DFT results

compound	system	method	remark	bond length Ir-O [Å]	shortest bond length Ir-Ir [Å]	longest bond length Ir-Ir [Å]	bond length Ir-Cr (to the adsorbate) [Å]
Ir(111), with a quarter layer of O in fcc hollows (2×2)	surface Ir atom (bonded to O and 9 Ir, and to Cr of the adsorbate; 1.2 Å below the adsorbate-free surface's top heavy atom; one of 2 alike) beside reacted Cr(CO)6 (split into C4CrO4 (on Ir), CO2 (with O from the slab, with no bond to the surface) and CO (on Ir)), coverage 0.98 per nm²	r2SCAN+rVV10	other products may be lower	2.05	2.63	2.82	3.02